Simulation summary

- Hg3Tl2Se4 (space group C2/c), neutral mercury-on-thallium antisite defect (Hg(Tl)), vs. pure elements, 36 atoms/cell: WC (remark: doubtful: it includes the strain energy of another functional's geometry) defect formation enthalpy ΔHf 1.19 eV
- In5ZnRh2 (space group P42/m), neutral zinc-on-indium antisite defect (Zn(In)) (2-fold site), vs. pure elements, 32 atoms/cell: BEEF-vdW (remark: doubtful: it includes the strain energy of another functional's geometry) defect formation enthalpy ΔHf -0.27 eV
- Sc3O (space group P63/mcm), neutral carbon in an interstitial position (C(i)), 24-atom simulation cell, Sc-rich chemical potentials: SCAN (remark: doubtful: it includes the strain energy of another functional's geometry) defect formation enthalpy ΔHf -1.52 eV
- ZnBa2Si3 (space group Fmmm), neutral vacant silicon site (Va(Si)) (site 1 of 2), vs. pure elements, 24 atoms/cell: r²SCAN+SOC defect formation enthalpy ΔHf 2.22 eV
- Y2ScAu2 (space group P4/mbm), neutral O interstitial, 30-atom cell, from the pure elements: r2SCAN meta-GGA defect formation enthalpy ΔHf -6.32 eV
- PtFe3 (space group Pm-3n), neutral vacant platinum site (Va(Pt)), 32-atom simulation cell, Fe-rich chemical potentials: DFT (PBEsol) defect formation enthalpy ΔHf 2.90 eV
- TaMo2VS8 (space group P-6m2), neutral vacant sulfur site (Va(S)) (site 4 of 4), vs. pure elements, 36 atoms/cell: SevenNet-0 (machine-learned potential) (remark: doubtful: it includes the strain energy of another functional's geometry) defect formation enthalpy ΔHf 1.11 eV
- Ta3ZrC4 (space group Pmmm), neutral vacant tantalum site (Va(Ta)) (site 2 of 2), vs. pure elements, 32 atoms/cell: DFT (PBEsol) (remark: doubtful) defect formation enthalpy ΔHf 5.39 eV